{"formula": "Bi4Te2S", "sg": "R-3m, #166", "xc": "rev-vdW-DF2", "net magnetic moment μ [μ_B/atom]": 0.00}